When BeHg6Te7 [R3] is calculated with HSE12, the calculated maximum gap around the Fermi energy is 0.823 eV and the calculated E_LUMO − E_HOMO is 0.823 eV.
We ran SevenNet-0 (machine-learned potential) on Zr2AgZn6 [P6/mmm] and found that its ΔEf is -0.21 eV atom⁻¹.
We ran MACE-MPA-0 (machine-learned potential) on beta-Sn3N4 and found that its GH is 36.55 GPa, its Young's modulus (Voigt–Reuss–Hill average) is 100.2 GPa, its elastic constant C11 is 178.1 GPa, its elastic constant C12 is 103.4 GPa, its elastic constant C13 is 93.10 GPa and its elastic constant C33 is 223.8 GPa. In experiments on Sn3N4 (γ, spinel, Fd-3m), the shear modulus is 64 GPa (nanoindentation).
When In5CPN3 [Cm] is calculated with PBEsol, the avg. distance from P to its 6 NNs is 2.704 Å.
We ran PET-OMAD-S (machine-learned potential) on Ti2Al3 [I4/mmm] and found that its lowest zone-centre optic mode frequency (negative when imaginary) is 99.80 1/cm.
When ordered Sc0.625In0.25Ga0.125N [Cm] is calculated with r2SCAN+rVV10, the calculated maximum gap around the Fermi energy is 1.618 eV and the calculated E_LUMO − E_HOMO is 1.618 eV.
We ran PBEsol on niobium on the molybdenum site (Nb_Mo) (site 1 of 3) in TiMo3Al12 [Cm] (1 out of 6) and found that its substitution energy E_sub is -0.11 eV.
When potassium on the sodium site (K_Na) in NaVO2F2 [P21] (1 out of 4) is calculated with r2SCAN, the substitution energy E_sub is 0.02 eV.
We ran r2SCAN on neutral tin on the germanium site (Sn_Ge) (site 3 of 12) in ordered Sn0.0625Ge0.75Si0.1875 [P3m1] (supercell of 64 atoms) and found that its calculated E_LUMO − E_HOMO is 0.000 eV.
When a neutral H interstitial in ZnNbF6 [P312] (24-atom cell) is calculated with AM05, the DOS within ~0.4 eV of EF is 0.777 states/eV per atom.
We ran EAM (force field) on PtAuAg2 [R-3m] and found that its elastic constant C44 is 30.09 GPa, its isotropic Poisson ratio (VRH) is 0.377, its aggregate compressional wave velocity VP is 3.670 km s⁻¹, its polycrystalline transverse sound velocity is 1.631 km s⁻¹ and its elastic-constant Debye temperature TD is 217.1 K.
When neutral interstitial tin (Sn_i) in LaSnBi2 [P4/mmm] (supercell of 32 atoms) is calculated with PBEsol, the DOS within ~0.4 eV of EF is 0.526 states/eV per atom.